Simulation summary

According to r2SCAN, Y2ScInN4 in Cmmm has a volume of 13.5 Å³/atom. According to rVV10, monoclinic C12H16CdN2S8 in C2/m has a volume of 13.7 Å³/atom.